Computed values

compound, space group, case, theory, remark, net p-electron spin within the atom's projector augmented-wave sphere [electrons]
wurtzite ZnO, "P6₃mc, no. 186", "tellurium incorporated on the oxygen sublattice (Te(O)), charge +1, spin 1/2, about C1 symmetry, nucleus: O with 4 Zn at 1.95 to 1.99 Å, 3.42 Å from the atom with the most spin", HSE06 hybrid DFT, -, 0.030
m-HfO₂, -, "silver incorporated on the hafnium sublattice (Ag(Hf)), charge +2, spin 1/2, about C1 symmetry, nucleus: O with 3 Hf at 2.15 to 2.21 Å, with the most spin", HSE06 hybrid DFT, -, 0.642
anatase TiO2, I41/amd, "N on O's site next to Y on Ti's site, charge +1, spin 1/2, about Cs symmetry, nucleus: O with 1 N at 1.34 Å and 3 Ti at 2.03 to 2.66 Å, 1.34 Å from the atom with the most spin", HSE06 hybrid DFT, -, 0.240
HfZrO₄, "Pc, no. 7", "gold incorporated on the hafnium sublattice (Au(Hf)), polar orthorhombic phase, Hf and Zr in alternate (001) planes, charge 0, spin 1/2, about C1 symmetry, nucleus: O with 1 Au at 2.04 Å, 2 Zr at 2.20 to 2.31 Å and 1 Hf at 2.29 Å, 2.85 Å from the atom with the most spin", HSE06 hybrid DFT, -, 0.022
hexagonal La₂O₃, "P-3m1, no. 164", "nickel incorporated on the lanthanum sublattice (Ni(La)), charge -2, spin 1/2, about C1 symmetry, nucleus: O with 1 Ni at 2.10 Å and 5 La at 2.58 to 2.84 Å, 2.1 Å from the atom with the most spin", HSE06 hybrid DFT, -, 0.034
bixbyite In₂O₃, -, "nitrogen interstitial (Nᵢ), charge +2, spin 1/2, about C1 symmetry, nucleus: N with 2 O at 1.34 Å and 1 In at 2.29 Å, part of the defect and with the most spin", HSE06 hybrid DFT, -, 0.464
ZrSiO₄, "I4₁/amd, no. 141", "nitrogen incorporated on the oxygen sublattice (N(O)), charge +3, spin 1, about C1 symmetry, nucleus: N with 1 O at 1.29 Å and 2 Zr at 2.54 to 2.89 Å, part of the defect and with the most spin", HSE06 hybrid DFT, "this charge is never the stable one; a lower, rearranged state exists", 1.040
theta-Al₂O₃, -, "hydrogen interstitial adjacent to nitrogen incorporated on the oxygen sublattice (Hᵢ–N(O)), charge +1, spin 1/2, on the O site with 3 Al at a mean 1.79 Å, about C1 symmetry, nucleus: O with 3 Al at 1.75 to 1.87 Å, 2.9 Å from the atom with the most spin", HSE06 hybrid DFT, this charge is never the stable one, 0.016